DFT results

Mn-Ir-Al compound MnIr3Al2 in #123
functional: r²SCAN
free-carrier plasma frequency: 4.35 eV
RMS Fermi velocity: 6.86 ×10⁵ m/s
resistivity–mean free path product (ρλ): 19.0 ×10⁻¹⁶ Ω m²
minimum unscreened plasma frequency: 1.82 eV
largest intraband plasma frequency: 5.17 eV
electrical resistivity times electron mean free path (ρ·λ) for transport along the best axis: 13.7 ×10⁻¹⁶ Ω m²

Ta8Co in I4/mmm
functional: r²SCAN
free-carrier plasma frequency: 4.96 eV
RMS Fermi velocity: 4.35 ×10⁵ m/s
resistivity–mean free path product (ρλ): 9.50 ×10⁻¹⁶ Ω m²
minimum unscreened plasma frequency: 4.23 eV
largest intraband plasma frequency: 6.16 eV
electrical resistivity times electron mean free path (ρ·λ) for transport along the best axis: 5.91 ×10⁻¹⁶ Ω m²